## GaP (P6$_{3}$/mmc)
DFT-LDA results
density of states within about 0.2 eV of the Fermi level: 0.367 states/eV per atom
mean Fermi velocity: 7.805 10⁵ m/s
energy relative to the zinc blende structure: 357.2 meV/atom

## Mg$_{3}$Ni$_{2}$Rh (P4/mmm)
DFT (PBEsol) results
density of states within about 0.2 eV of the Fermi level: 0.387 states/eV per atom
shear modulus (Hill average): 49.65 GPa
Young's modulus (Hill average): 129.0 GPa
elastic constant C11: 136.7 GPa
elastic constant C12: 101.1 GPa
elastic constant C13: 81.09 GPa

## Cu$_{2}$SrP (I-4m2)
DFT-LDA results
density of states within about 0.2 eV of the Fermi level: 0.497 states/eV per atom
mean Fermi velocity: 3.862 10⁵ m/s

## Sc2Pd2HgAu (Amm2)
WC results
density of states within about 0.2 eV of the Fermi level: 0.457 states/eV per atom

## PdIrGe (P63mc)
hybrid DFT (HSE06) results
density of states within about 0.2 eV of the Fermi level: 0.309 states/eV per atom

## PdGeSe$_{4}$ (P2/m)
DFT-LDA results
density of states within about 0.2 eV of the Fermi level: 0.319 states/eV per atom

## SnNi$_{4}$Y (Cmmm)
HISS results
density of states within about 0.2 eV of the Fermi level: 0.460 states/eV per atom

## SiS2F5 (C2/m), on the lattice of SiSe2F5
DFT (r2SCAN) results
density of states within about 0.2 eV of the Fermi level: 0.169 states/eV per atom

## Al$_{2}$Mo (P4/mmm)
r2SCAN+SOC results
density of states within about 0.2 eV of the Fermi level: 0.454 states/eV per atom
mean Fermi velocity: 4.392 10⁵ m/s

## Ge9C (R3m), -1.6% uniaxial strain along [0001]
hybrid DFT (HSE06) results
density of states within about 0.2 eV of the Fermi level: 0.053 states/eV per atom
energy relative to the unstrained cell: 3.010 meV/atom
uniaxial stress, positive in tension: -2.916 GPa

## Al$_{2}$Co$_{3}$W (P4/mmm), -0.75% biaxial strain in the (001) plane
DFT (PBEsol) results
density of states within about 0.2 eV of the Fermi level: 0.460 states/eV per atom
energy relative to the unstrained cell: 1.672 meV/atom
mean in-plane stress, positive in tension: -3.020 GPa

## GaNi$_{2}$La$_{2}$ (Immm)
LDA+U+SOC results
density of states within about 0.2 eV of the Fermi level: 0.758 states/eV per atom